When imidazole adsorbed on bare TiN(100) (coverage 0.86 per nm², intact) is calculated with r2SCAN+rVV10, the shortest N-Ti bond length between adsorbate and surface is 2.25 Å.